Computed values

1. PtMgSr3O6 (R-3c, no. 167): r2SCAN shear elastic modulus 67 GPa, elastic modulus (E) 170 GPa
2. GaY2P3 (Imm2, no. 44): r²SCAN+rVV10 E_f -1.4 eV atom⁻¹
3. WSi2O7 (P4bm): r²SCAN+rVV10 crystallographic density Dx 3.94 g/cc, E_hull (compound itself excluded from the hull) 58 meV atom⁻¹, atomisation energy per atom 6.51 eV atom⁻¹
4. BaGe2VO6 (C2/c, no. 15): r²SCAN+U E_f -2.3 eV atom⁻¹
5. PtNi2Fe4 (P4/mmm, no. 123): r2SCAN net magnetization 1.9 μB/atom
6. PdMnGe2 (Pmc21, no. 26): r2SCAN cell volume per atom 16 Å3/atom
7. Al2FeNiS5 (Cm, no. 8): r²SCAN+rVV10 cell volume per atom 17 Å3/atom
8. V3Sb2 (Pna21): r²SCAN+rVV10 crystallographic density Dx 7.21 g/cc, atomisation energy per atom 4.32 eV atom⁻¹, D(EF) 0.378 per eV per atom; vs lab value: V3Sb2 (Fe3Sn2 type, R-3m): density 7.27 g/cm³ (X-ray density, X-ray diffraction)
9. Ir2BaO5 (Imma, no. 74): r2SCAN net magnetization 0.1 μB/atom
10. Ba6Cu2Nb5O21 (P2/m): r2SCAN highest magnetic moment on any atom 0.61 μ_B, volume magnetization μ0M 0.00 T, ferromagnetic stabilization energy relative to the lowest competing magnetic order -50.2 meV per magnetic atom
11. GaLi5S4(1 0 0) surface (P-42m, no. 111): r2SCAN specific surface energy 0.3 J m⁻²
12. Pt4Si (Cmmm, no. 65): r2SCAN net magnetization 0.0 μB/atom
13. ScMn2YO6 (P31m, no. 157): r2SCAN cell volume per atom 12 Å3/atom
14. SrFe2O5 (P2/c, no. 13): r²SCAN+U highest magnetic moment on any atom 3.89 μ_B, volume magnetization μ0M 0.00 T, ferromagnetic stabilization energy relative to the lowest competing magnetic order -234 meV per magnetic atom
15. In2CuSi2N5 (P21, no. 4): r²SCAN+rVV10 computed VBM–CBM gap 0.6 eV
16. LaMnFeCrN4 (I-4): r2SCAN E_f -0.7 eV atom⁻¹
17. MgMnScO4 (R3m): r²SCAN+U cell volume per atom 11 Å3/atom
18. U2Ir3Si (P63/mmc): r2SCAN E_f -0.9 eV atom⁻¹
19. Ca4SiO2 (I4/mmm, no. 139): r2SCAN computed minimum direct energy gap 1.28 eV
20. Fe2RbS3 (Cmcm, no. 63): r²SCAN+rVV10 net magnetization 0.0 μB/atom
21. MnBi2O4 (P21/c, no. 14): r2SCAN cell volume per atom 16 Å3/atom
22. Ni3FeAs8 (P2/m, no. 10), double counting: fixed, bands: r2scan, kelvin: 600: r²SCAN+DMFT at 600 K with a fixed double counting, paramagnetic DMFT spectral gap in the paramagnetic state 0.0 eV, mass enhancement m*/m from DFT+DMFT 1.28, DMFT Sommerfeld coefficient per mole of formula units 10.0 mJ/(mol K²), largest PM-state long-lived site magnetic moment along one axis calculated with DMFT 0.30 μ_B, maximum DMFT instantaneous local moment √⟨m_z²⟩ 1.65 μ_B
23. V2Ti2NiN3 (P3, no. 143): r2SCAN highest magnetic moment on any atom 1.02 μ_B, volume magnetization μ0M 0.04 T, spin polarization ratio at the Fermi energy (absolute value) 5 %
24. AlGaCr2V2(11-20) surface (P3m1, no. 156): r2SCAN specific surface energy 2.1 J m⁻²
25. GaBi3Se6 (C2, no. 5): r²SCAN+rVV10 crystallographic density Dx 6.79 g/cc, atomisation energy per atom 3.14 eV atom⁻¹
26. VLaSrO4 (Cc, no. 9): r2SCAN incompressibility 140 GPa
27. LiCr4AlC2 (Pmma): r2SCAN net magnetization 0.0 μB/atom
28. Zn3Ge3N2 (P1, no. 1): the learned potential PET-MAD, at its own relaxed structure and not DFT's V0 (MLIP-relaxed structure) 14.84 Å3/atom, MLIP formation energy (MLIP-relaxed structures) -0.028 eV atom⁻¹, energy relative to competing phases from a machine-learning potential at its own optimized geometries 145 meV atom⁻¹
29. Ti4YN5 (R-3m, no. 166): r2SCAN cell volume per atom 10 Å3/atom
30. TlAsO3 (P21, no. 4): r2SCAN cell volume per atom 19 Å3/atom
31. AlGaAg2Te4 (I-4, no. 82): r2SCAN shear elastic modulus 18 GPa, elastic modulus (E) 47 GPa
32. Cu5O4F (P1, no. 1): r2SCAN crystallographic density Dx 6.06 g/cc, E_hull (compound itself excluded from the hull) 33 meV atom⁻¹, atomisation energy per atom 4.03 eV atom⁻¹